Calculated properties

According to LAK ΔSCF on r²SCAN geometries, an O atom (neighbours Zn at 2.02 Å (which has 4 O), In at 2.12 Å (5 O), In at 2.16 Å (5 O), Zn at 2.26 Å (4 O); 1.61 Å from the defect) at an O vacancy (charge +2; the missing O was bonded to 2 In and 2 Zn; nearest metals Zn at 2.1 Å, Zn at 2.2 Å, In at 2.3 Å, In at 2.8 Å and In at 3.3 Å) in amorphous In-Zn oxide (In:Zn = 1:1) (remark: not checked against measurements; a learned potential made the glass; without the cell's charged background, about 0.2 eV higher per unit of positive charge) has a ΔE_B(O 1s) with respect to the pristine-film O average of 1.03 eV. According to HSE06 ΔSCF, an O atom (bonded to 2 Si at 1.64 Å with an angle of 137°; 3.6 Å from the defect's centre; 4.7 Å into the amorphous SiO2 from the other interface) at interstitial C (charge 0; 5.7 Å into the amorphous SiO2 from the interface) in a stack of SiO2/4H-SiC(1-100) (remark: atoms' shifts narrowly missed their lab check; one small model of the interface) has an E_B(O 1s, with defect) − E_B(O 1s, same atom without defect) of -0.15 eV. According to PBEsol ΔSCF on HSE06 geometries, an O atom (bonded to 3 Al at 1.76 to 1.92 Å; 2.5 Å from the defect's centre; 3.7 Å into the amorphous Al2O3 from the other interface) at interstitial H (charge -1; 5.4 Å into the amorphous Al2O3 from the interface) in a stack of amorphous Al2O3 on amorphous SiO2 (remark: atoms' shifts narrowly missed their lab check; one small model of the interface; includes a wider rearrangement of the stack; atoms move off their sites) has an E_B(O 1s, with defect) − E_B(O 1s, same atom without defect) of -1.30 eV, an initial-state contribution to the O 1s core-level shift relative to the same atom without the defect of -1.28 eV and a final-state term of ΔE_B(O 1s) relative to the same atom in the defect-free model of -0.02 eV. At the PBEsol ΔSCF on HSE06 geometries level, an O atom (bonded to 1 Al at 1.80 Å and 2 In at 2.08 to 2.14 Å; 2.9 Å from the defect's centre; 0.1 Å into the amorphous Al2O3 from the interface) at an O vacancy with added Cl (charge +1; 2.5 Å into the bixbyite In2O3 from the interface) in a stack of amorphous Al2O3 on bixbyite In2O3(001) (remark: atoms' shifts narrowly missed their lab check; one small model of the interface; includes a wider rearrangement of the stack) shows an E_B(O 1s, with defect) − E_B(O 1s, same atom without defect) of -0.33 eV, an initial-state contribution to the O 1s core-level shift relative to the same atom without the defect of -0.39 eV and a final-state term of ΔE_B(O 1s) relative to the same atom in the defect-free model of 0.06 eV.